Within r2SCAN+rVV10, cubic Rb3HTe [Pm-3m, #221] is found to have a VB1–VB2 splitting of 0.00 eV.
C10H6N2O4 [P-1] was studied in r2SCAN+rVV10, where its VB1–VB2 splitting equals 0.16 eV.
orthorhombic YVCo2Sb2 [Pmn21, #31] was studied in r2SCAN, where its VB1–VB2 splitting equals 0.00 eV.
Within r2SCAN, monoclinic RbNb2PS10 [Pc, #7] is found to have a VB1–VB2 splitting of 0.00 eV.
Within r2SCAN, Ba3MgTaNbO9 [P3m1] is found to have a VB1–VB2 splitting of 0.00 eV.
Within r2SCAN, orthorhombic SrAcAl3O7 [Cmm2, #35] is found to have a VB1–VB2 splitting of 0.02 eV.
Pb(PF6)F [P-1] was studied in r2SCAN+rVV10, where its VB1–VB2 splitting equals 0.01 eV.
rhombohedral Li3Mg5GeSb3 [R3m, #160] was studied in r2SCAN, where its VB1–VB2 splitting equals 0.00 eV.
Within r2SCAN, orthorhombic Sr2YAlS5 [Cmc21, #36] is found to have a VB1–VB2 splitting of 0.00 eV.
trigonal TlPbBiCl6 [P-31c, #163] was studied in r2SCAN+rVV10, where its VB1–VB2 splitting equals 0.41 eV.
Within r2SCAN, K2PaF7 [C2/c] is found to have a VB1–VB2 splitting of 0.00 eV.
Within r2SCAN, cubic Rb2AgRhF6 [Fm-3m, #225] is found to have a VB1–VB2 splitting of 0.00 eV.